Simulation summary

Crystal; Symmetry; Theory; Electron band mass [m0]
hexagonal Ge₃Hf₃N₈; P-6; DFT (PBE); 0.33